Task: estimate the r²SCAN result for Zn₄CO (space group P2₁, #4).
Answer: ΔE_f -0.45 eV atom⁻¹

Q: What does r²SCAN+U give for MnF₄ (space group Cmce, #64)?
A: The bulk elastic modulus is 32 GPa.

Q: What does r²SCAN give for Ta₉Ir₂Cu (space group P3̄c1, #165)?
A: The mass per unit volume is 17.04 g/cm³, the signed distance to the hull of all other phases (positive above) is 47 meV per atom, the cohesive energy is 7.80 eV atom⁻¹ and the DOS at the Fermi level is 0.74 per eV per atom.

Task: estimate the PBEsol+DMFT at 600 K, paramagnetic result for AgCuO₂ (space group C2/m, #12) (double counting: following, bands: pbesol, kelvin: 600).
Answer: E_g (DMFT, paramagnetic) 0.0 eV, correlation-induced mass enhancement calculated with DMFT 1.26, linear specific-heat coefficient γ (DMFT, per f.u.) 8.5 mJ/(mol K²), largest dynamically screened local magnetic moment along a single axis in the paramagnetic phase (DMFT) 0.17 μ_B and maximum instantaneous local moment along a single axis (DMFT) 0.79 μ_B

Task: estimate the r²SCAN result for MgTaO₃ (space group I4̄m2, #119).
Answer: total magnetic moment per atom 0.00 μB/atom

Task: estimate the r²SCAN result for Ti₃CrRu₈GaGe₃ (space group Pm3̄m, #221).
Answer: highest magnetic moment on any atom 2.36 μ_B, magnetisation μ_0M 0.00 T, magnitude of the spin polarisation P at the Fermi energy 0.00 % and energetic preference for ferromagnetism over the lowest-lying alternative ordering -21 meV per magnetic atom

Q: What does r²SCAN give for TiVN₂ (space group P6₃/mmc, #194)?
A: The shear modulus of elasticity is 160 GPa and the Young's modulus E is 397 GPa.

Task: estimate the r²SCAN+U result for VSbO₄ (space group I4₁md, #109).
Answer: E(lowest non-altermagnetic order) − E(lowest altermagnetic order) -27.5 meV per magnetic atom